Calculated properties

When ZrBrClI2 (space group C2) is calculated with DFT-LDA (remark: doubtful: it includes the strain energy of another functional's geometry), the energy of mixing from ZrBr2I2 and ZrCl2I2 in the C2/c structure is 0.739 meV/atom.